First-principles data

crystal & case & functional & remark & result \\
\hline
amorphous mixed oxide of indium, gallium and zinc in the atomic proportions 2:1:2 & O atom (bonded to 3 In and 1 Zn; to 2 In and 2 Zn without the defect; 2.84 Å from the defect) at interstitial H (charge -1; as H on metal; nearest metals Zn at 1.7 Å, In at 1.8 Å, In at 2.4 Å, In at 3.1 Å and Zn at 3.6 Å) & HSE06 on r2SCAN geometries & such values missed their lab check; a learned potential made the glass; usually not the lowest form at this charge & quadrupole coupling C_Q of ¹⁷O 3.16 MHz \\
amorphous mixed oxide of indium, gallium and zinc in the atomic proportions 2:1:1 & O atom (bonded to 1 In, 1 Ga and 1 Zn; 2.72 Å from the defect) at interstitial H (charge +1; as a hydroxyl; nearest metals Zn at 2.5 Å, In at 2.6 Å, In at 2.7 Å, In at 2.9 Å and In at 3.2 Å) & LAK on r2SCAN geometries & such values missed their lab check; a learned potential made the glass & quadrupole coupling C_Q of ¹⁷O 3.96 MHz \\
amorphous oxide of In and Ga in the atomic ratio 1:1 & O atom (bonded to 2 In and 1 Ga at 1.95 to 2.16 Å), defect-free, quenched sample 4 & r2SCAN with semicore states & such values missed their lab check; a learned potential made the glass & quadrupole coupling C_Q of ¹⁷O 4.79 MHz \\
amorphous mixed oxide of indium, gallium and zinc in the atomic proportions 1:4:1 & O atom (bonded to 3 Ga; 4.00 Å from the defect) at interstitial H (charge +1; as a hydroxyl; nearest metals In at 2.5 Å, In at 2.7 Å, Ga at 3.0 Å, In at 3.2 Å and In at 3.3 Å) & r2SCAN & such values missed their lab check; a learned potential made the glass & quadrupole coupling C_Q of ¹⁷O 5.55 MHz; field-gradient asymmetry η 0.50 \\
low-density non-crystalline InGaZnO$_{4}$ (mass density 5.53 g/cm³) & O atom (bonded to 2 In and 2 Ga; 3.97 Å from the defect) at interstitial H (charge +1; as a hydroxyl; nearest metals Ga at 2.3 Å, In at 2.8 Å, In at 2.9 Å, In at 3.2 Å and In at 3.3 Å) & r2SCAN & such values missed their lab check; a learned potential made the glass & quadrupole coupling C_Q of ¹⁷O 3.88 MHz; field-gradient asymmetry η 0.51 \\
amorphous In2O3 & O atom (bonded to 3 In; 3.09 Å from the defect) at an O vacancy (charge 0; the missing O was bonded to 3 In; nearest metals In at 1.9 Å, In at 2.4 Å, In at 3.1 Å, In at 3.7 Å and In at 3.8 Å) & r2SCAN & such values missed their lab check; a learned potential made the glass; the structure isn't a minimum in HSE06; it may ionize in a larger cell; includes a lasting rearrangement of the glass & quadrupole coupling C_Q of ¹⁷O -4.54 MHz; field-gradient asymmetry η 0.77 \\
amorphous mixed oxide of indium, gallium and zinc in the atomic proportions 2:1:3 & O atom (bonded to 2 In and 1 Zn at 1.96 to 2.06 Å), defect-free, quenched sample 2 & r2SCAN with semicore states & such values missed their lab check; a learned potential made the glass & quadrupole coupling C_Q of ¹⁷O -3.59 MHz \\
amorphous mixed oxide of indium, gallium and zinc in the atomic proportions 4:2:3 & O atom (bonded to 1 In, 1 Ga and 2 Zn at 1.96 to 2.13 Å), defect-free, quenched sample 6 & r2SCAN with semicore states & such values missed their lab check; a learned potential made the glass & quadrupole coupling C_Q of ¹⁷O 1.88 MHz \\